When HfScMn4Al8 (space group P4/mmm) is calculated with PBEsol, the E_mix (ref. ScMn2Al4 and HfMn2Al4, both I4/mmm) is 2.884 meV per atom, the Hill-averaged shear modulus GH is 79.62 GPa, the polycrystalline Young's modulus (Hill) is 196.0 GPa, the highest phonon frequency at q = 0 for the cell used in the calculation is 406.5 cm^-1, the Poisson's ratio νH in the Hill approximation is 0.231 and the vL (polycrystal) is 6.539 km s⁻¹.